Calculated properties

DFT (r2SCAN) run on In2S12Sc4SnZn [P21] finished: total magnetic moment per atom = 0.00 Bohr magnetons per atom
DFT (r2SCAN) run on B4ReW [Pmma] finished: total magnetic moment per atom = 0.00 Bohr magnetons per atom
r²SCANh run on BaPdSe [Cmcm] finished: total magnetic moment per atom = 0.00 Bohr magnetons per atom
r²SCAN+rVV10 run on CaF6Sr2 [I4/mmm] finished: total magnetic moment per atom = 0.00 Bohr magnetons per atom
optB86b-vdW run on Ge2TeSe [P21/m] finished: total magnetic moment per atom = 0.00 Bohr magnetons per atom
r²SCAN+rVV10 run on Si7C7H4 [Amm2] finished: total magnetic moment per atom = 0.00 Bohr magnetons per atom
DFT (r2SCAN) run on B2Pt13 [P-1] finished: total magnetic moment per atom = 0.00 Bohr magnetons per atom
DFT (PBEsol) run on In2PRh3 [P4132] finished: total magnetic moment per atom = 0.00 Bohr magnetons per atom
DFT (r2SCAN) run on Ce8Pt2ZrO20 [Cmmm] finished: total magnetic moment per atom = 0.02 Bohr magnetons per atom
DFT (PBEsol) run on Hf11Ti35VSi [Pm] finished: total magnetic moment per atom = 0.00 Bohr magnetons per atom
r²SCAN+rVV10 run on Bi2C2In2Zr3 [R-3m] finished: total magnetic moment per atom = 0.00 Bohr magnetons per atom
HSE06+D3 run on FGaHN [P-3m1] finished: total magnetic moment per atom = 0.00 Bohr magnetons per atom
DFT (r2SCAN) run on As4Sc3Zr [P4/mmm] finished: total magnetic moment per atom = 0.00 Bohr magnetons per atom
DFT (r2SCAN) run on Al7Pd17TaZn7 [F-43m] finished: total magnetic moment per atom = 0.00 Bohr magnetons per atom
DFT (r2SCAN) run on RbBa2O(PO4) [I4/mcm] finished: total magnetic moment per atom = 0.00 Bohr magnetons per atom
DFT (r2SCAN) run on Se2Ta2Te [P21/m] finished: total magnetic moment per atom = 0.00 Bohr magnetons per atom